Calculated properties

We ran HSE on an O vacancy defect in ferroelectric orthorhombic hafnium oxide (O site with 4 Hf ligands, mean bond length 2.18 Å, net spin moment 0 μB when the charge is 0 and 1 μB when it is -1) (remark: such values missed their lab check) and found that its relaxation energy (charge 0, from the geometry of charge -1) is 0.87 eV, its Huang Rhys factor (charge 0, from the geometry of charge -1) is 26, its effective phonon energy (charge 0, along the 0/-1 configuration coordinate) is 26 meV, its relaxation energy (charge -1, from the geometry of charge 0) is 0.76 eV, its Huang Rhys factor (charge -1, from the geometry of charge 0) is 22 and its effective phonon energy (charge -1, along the 0/-1 configuration coordinate) is 25 meV.
We ran r²SCAN on a vacancy of Zn in InGaZnO4 (P2/m) (with its cations ordered, net spin 0 μB at charge 0 and 1 μB at charge -1, in a metastable form at charge 0) (remark: one charge is never the lowest (negative U); may be a broken-symmetry spin state; such values missed their lab check) and found that its relaxation energy (charge 0, from the geometry of charge -1) is 0.30 eV, its Huang Rhys factor (charge 0, from the geometry of charge -1) is 5.5, its effective phonon energy (charge 0, along the 0/-1 configuration coordinate) is 21 meV, its relaxation energy (charge -1, from the geometry of charge 0) is 0.33 eV, its Huang Rhys factor (charge -1, from the geometry of charge 0) is 6.2 and its effective phonon energy (charge -1, along the 0/-1 configuration coordinate) is 27 meV.